Calculated properties

Crystal & Space group & System & Functional & Remark & Result \\
\hline
AlZnCu$_4$ & C2/m, No. 12 & +0.75% biaxial strain in the (100) plane & HSE06 & - & calculated band gap 0.00 eV \\
AlInS$_2$ & Pnma, No. 62 & - & PET-OMat-S (machine-learned potential) & doubtful & mean lattice thermal conductivity at 300 K 0.753 W/(m K); mean lattice thermal conductivity at 300 K with a single isotope of each element 0.757 W/(m K) \\